Simulation summary

Compound & Symmetry & Functional & Spin splitting of the valence band [meV] & Valence-band spin-splitting constant [eV Å] & Spin splitting of the conduction band [meV] & Conduction-band spin-splitting coefficient α [eV Å] \\
\hline
LaMgInSe3 & Cmcm & r2SCAN+SOC & 0.00 & 0.00 & 0.00 & 0.00 \\
C$_{7}$H$_{9}$AuCl$_{2}$N & C2/m & r2SCAN+SOC & 0.00 & 0.00 & 0.00 & 0.00 \\
AlSiO3(OH) & P21/c & r2SCAN+SOC & 0.00 & 0.00 & 0.00 & 0.00 \\
LaPb$_{2}$TlSe$_{4}$ & P2/m & r2SCAN+SOC & 0.00 & 0.00 & 0.00 & 0.00 \\
GaBaF$_{5}$ & C2/c & r2SCAN+SOC & 0.00 & 0.00 & 0.00 & 0.00 \\
LaAgP2Se6 & P-31c & r2SCAN+SOC & 0.00 & 0.00 & 0.00 & 0.00 \\
C$_{14}$H$_{9}$Cl$_{3}$N$_{2}$ & P-1 & r2SCAN+SOC & 0.00 & 0.00 & 0.00 & 0.00 \\
HfAgNaCl$_{6}$ & P-31c & r2SCAN+SOC & 0.00 & 0.00 & 0.00 & 0.00 \\